First-principles data

| Compound | Space group | Functional | Result |
|---|---|---|---|
| Ta2Ru5Ge | Pbam | r²SCAN | first-neighbor distance r(Ru–Ge) 2.54 Å; first-neighbor distance r(Ta–Ru) 2.64 Å |
| CoSbAs | P21/c | r²SCAN | first-neighbor distance r(Co–As) 2.32 Å; first-neighbor distance r(Co–Sb) 2.56 Å |